DFT results

Compound, System, Functional, Remark, Result
oxidation of the Ge–Ge bond in the Ge model cluster Ge(GeH₃)₂(OH)-GeH₃ by aqueous H₂O₂, "+3 explicit H2O, 1 M etchant, 1-step oxidation", ωB97M-V/C-PCM//B3LYP-D4, this method missed its lab check, "relative Gibbs energy of the pre-reactive complex (25 °C, separated reactants as zero) 21.6 kJ mol⁻¹; Gibbs free energy of the product complex relative to the separated reactants at 25 °C -342.7 kJ mol⁻¹"
reaction of the OH⁻ anion with Si(OH)₃–OSiH₃ (model compound for SiO₂) that cleaves the Si–O linkage in water, "3 extra explicit H2O, [etchant] = 1 M, associative pathway", ωB97M-V/SMD//B3LYP-D4, this method missed its lab check, "relative Gibbs energy of the pre-reactive complex (25 °C, separated reactants as zero) -18.0 kJ mol⁻¹; ΔG‡(TS1) vs. separated reactants (Si–O formation + H transfer, 25 °C) 37.4 kJ mol⁻¹; Gibbs energy of the addition intermediate at 25 °C measured from the isolated reactants 5.5 kJ mol⁻¹; G(TS2) − G(separated reactants) for the Si–O bond-breaking step at 25 °C 27.5 kJ mol⁻¹; Gibbs free energy of the product complex relative to the separated reactants at 25 °C -14.0 kJ mol⁻¹"
"H₃PO₄-assisted Si(NH₂)₂(OH)-NHSiH₃ + H2O reaction (aqueous Si–N cleavage, silicon nitride cluster model)", "3 extra explicit H2O, [etchant] = 1 M, associative pathway", LC-ωPBE-D3(BJ)/SMD//B3LYP-D4, this method missed its lab check, "relative Gibbs energy of the pre-reactive complex (25 °C, separated reactants as zero) -14.5 kJ mol⁻¹; Gibbs energy change from the separated reactants to the first intermediate (adduct) at 25 °C -47.2 kJ mol⁻¹; Gibbs free energy change from the isolated reactants to the second transition state (involving 2 H transfers) at 25 °C -35.3 kJ mol⁻¹; G(INT2, adduct) − G(separated reactants) at 25 °C -67.9 kJ mol⁻¹; free energy of the Si–O bond-forming transition state TS3 relative to the isolated reactants at 25 °C -33.2 kJ mol⁻¹; free energy of adduct intermediate IM3 with respect to the isolated reactants at 25 °C -47.4 kJ mol⁻¹"
aqueous cleavage of the Si-Si bond of Si(OH)3-SiH2CH3 (a cluster model of carbon-doped silicon) by OH⁻, "3 extra explicit H2O, [etchant] = 1 M, associative pathway", ωB97M-V/SMD//B3LYP-D4, this method missed its lab check, "relative Gibbs energy of the pre-reactive complex (25 °C, separated reactants as zero) -8.7 kJ mol⁻¹; first transition-state free energy referenced to the reactants at infinite separation (silicon–oxygen bond formation, 25 °C) 34.4 kJ mol⁻¹; Gibbs energy of the addition intermediate at 25 °C measured from the isolated reactants 19.0 kJ mol⁻¹; free energy of the second transition state (Si–Si bond breaking with hydrogen transfer) with respect to the isolated reactants at 25 °C 38.5 kJ mol⁻¹; Gibbs free energy of the product complex relative to the separated reactants at 25 °C -128.2 kJ mol⁻¹"
aqueous cleavage of the Si-O bond of Si(OSiH3)2(SiH3)-OSiH3 (a cluster model of silicon's native oxide) by water (helped by H3PO4), "3 additional explicit water molecules, 1 M etchant, direct pathway without adduct formation", ωB97M-V/C-PCM//B3LYP-D4, this method missed its lab check, "relative Gibbs energy of the pre-reactive complex (25 °C, separated reactants as zero) 38.8 kJ mol⁻¹; Gibbs free energy of the transition state (Si–O formation, Si–O cleavage and 3 H transfers) relative to the separated reactants at 25 °C 103.9 kJ mol⁻¹; Gibbs free energy of the product complex relative to the separated reactants at 25 °C 41.5 kJ mol⁻¹"
aqueous-phase scission of the Si-O linkage by HF with H₃O⁺ in the Si(CH₃)₃-OSiH₃ cluster representing a low-κ organosilicate dielectric, "explicit solvation by 3 extra waters, 1 molar etchant in preassociated form, direct channel, not via an adduct", ωB97M-V/SMD//B3LYP-D4, this method missed its lab check, "relative Gibbs energy of the pre-reactive complex (25 °C, separated reactants as zero) 24.1 kJ mol⁻¹; free-energy barrier from the separated reactants at 25 °C for forming Si–F and breaking Si–O with 3 H transfers 79.5 kJ mol⁻¹; Gibbs free energy of the product complex relative to the separated reactants at 25 °C 9.5 kJ mol⁻¹"
"the aqueous cleavage of the In-O bond of In(OH)2(H2O)-OGa(OH)2(H2O) (a cluster model of an oxide of In, Ga, Zn or Sn, such as IGZO or ITO) by HF with H3O⁺", "3 further explicit waters, etchant at 1 mol/L, its parts already together, a path on which the metal first binds the new group", PBE0-D3(BJ)/SMD//B3LYP-D4, "this method missed its lab check; includes the metal's uptake of water; the metal may hold too few waters; forms with a further bridge, which can be much lower, were left out", "relative Gibbs energy of the pre-reactive complex (25 °C, separated reactants as zero) -103.9 kJ mol⁻¹; first transition-state free energy referenced to the reactants at infinite separation (indium–fluorine bond formation, 25 °C) -67.1 kJ mol⁻¹; G_rel of the intermediate after coordination of a new non-water ligand to the metal and before bond cleavage (25 °C, reference: separated reactants) -113.5 kJ mol⁻¹; G(TS2) − G(separated reactants) for the In–O bond-breaking step at 25 °C -66.9 kJ mol⁻¹; Gibbs free energy of the product complex relative to the separated reactants at 25 °C -105.2 kJ mol⁻¹"
breaking of the Si-N bond of the SiN_x model cluster Si(NH₂)₂(OH)-NHSiH₃ by the H₃PO₄/H₃O⁺ pair in water, "with 3 extra water molecules treated explicitly, 1 mol L⁻¹ preassembled etchant, via an associative pathway", ωB97M-V/C-PCM//B3LYP-D4, this method missed its lab check, "relative Gibbs energy of the pre-reactive complex (25 °C, separated reactants as zero) -30.3 kJ mol⁻¹; first transition-state free energy referenced to the reactants at infinite separation (silicon–oxygen bond formation, 25 °C) -33.2 kJ mol⁻¹; Gibbs energy change from the separated reactants to the first intermediate (adduct) at 25 °C -98.2 kJ mol⁻¹; Gibbs free energy of the second transition state (H transfer) relative to the separated reactants at 25 °C -34.4 kJ mol⁻¹; G(INT2, adduct) − G(separated reactants) at 25 °C -63.8 kJ mol⁻¹; Gibbs free energy of TS3 (H transfer) relative to the separated reactants at 25 °C -47.3 kJ mol⁻¹"
H₃PO₄-mediated Al–O bond scission in [Al(OH)₃–OSi(OH)₃]⁻ (Al silicate cluster model) in water, "1 M etchant, 3 more waters treated explicitly, bond from the metal to the incoming group forms first", r2SCAN-D4/SMD//B3LYP-D4, "this method missed its lab check; includes the metal's uptake of water; the metal may hold too few waters; forms with a further bridge, which can be much lower, were left out", "relative Gibbs energy of the pre-reactive complex (25 °C, separated reactants as zero) -22.9 kJ mol⁻¹; first transition-state free energy referenced to the reactants at infinite separation (aluminum–oxygen bond formation, 25 °C) -0.7 kJ mol⁻¹; relative free energy ΔG of IM1 at 25 °C (bond still intact, new ligand other than water at the metal centre, separated reactants taken as zero) -58.0 kJ mol⁻¹; Gibbs free energy change from the isolated reactants to the second transition state (involving 2 H transfers) at 25 °C -21.0 kJ mol⁻¹; ΔG of the second intermediate vs. separated reactants (bond intact, new ligand other than H2O on the metal, 25 °C) -25.0 kJ mol⁻¹; ΔG(TS3, Al–O cleavage) vs. separated reactants at 25 °C -13.9 kJ mol⁻¹"
the aqueous cleavage of the Ge-H bond of GeH(SiH3)(OH)-H (a cluster model of SiGe) by HF, "3 further explicit waters, etchant at 1 mol/L, associative path", ωB97M-V/SMD//B3LYP-D4, this method missed its lab check, "relative Gibbs energy of the pre-reactive complex (25 °C, separated reactants as zero) 19.7 kJ mol⁻¹; Gibbs free energy of the first transition state (Ge-F bond formation and 4 H transfers) relative to the separated reactants at 25 °C 64.9 kJ mol⁻¹; Gibbs energy of the addition intermediate at 25 °C measured from the isolated reactants 7.1 kJ mol⁻¹; Gibbs free energy of TS2 (Ge–H cleavage and 4 H transfers) relative to the separated reactants at 25 °C 128.1 kJ mol⁻¹; Gibbs free energy of the product complex relative to the separated reactants at 25 °C -10.4 kJ mol⁻¹"
the aqueous cleavage of the Hf-O bond of Hf(OH)3-OHf(OH)3 (a cluster model of HfO2) by HF2⁻, "3 further explicit waters, etchant at 1 mol/L, a path on which the metal first binds the new group", ωB97M-V/SMD//B3LYP-D4, "this method missed its lab check; includes the metal's uptake of water; the metal may hold too few waters; forms with a further bridge, which can be much lower, were left out", "relative Gibbs energy of the pre-reactive complex (25 °C, separated reactants as zero) -53.4 kJ mol⁻¹; first transition-state free energy referenced to the reactants at infinite separation (hafnium–fluorine bond formation, 25 °C) -45.4 kJ mol⁻¹; relative free energy ΔG of IM1 at 25 °C (bond still intact, new ligand other than water at the metal centre, separated reactants taken as zero) -118.3 kJ mol⁻¹; Gibbs free energy change from the isolated reactants to the second transition state (involving 2 H transfers) at 25 °C -72.9 kJ mol⁻¹; ΔG of the second intermediate vs. separated reactants (bond intact, new ligand other than H2O on the metal, 25 °C) -119.3 kJ mol⁻¹; free energy of the Hf–F bond-forming transition state TS3 relative to the isolated reactants at 25 °C -89.7 kJ mol⁻¹"
the aqueous cleavage of the Si-O bond of Si(OSiH3)(OH)F-OSiH3 (a cluster model of SiO2) by F⁻, "3 further explicit waters, etchant at 1 mol/L, associative path", r2SCAN-D4/SMD//B3LYP-D4, this method missed its lab check, "relative Gibbs energy of the pre-reactive complex (25 °C, separated reactants as zero) 8.3 kJ mol⁻¹; first transition-state free energy referenced to the reactants at infinite separation (silicon–fluorine bond formation, 25 °C) 20.5 kJ mol⁻¹; Gibbs energy of the addition intermediate at 25 °C measured from the isolated reactants -1.6 kJ mol⁻¹; G(TS2) − G(separated reactants) for the Si–O bond-breaking step at 25 °C 55.7 kJ mol⁻¹; Gibbs free energy of the product complex relative to the separated reactants at 25 °C 10.5 kJ mol⁻¹"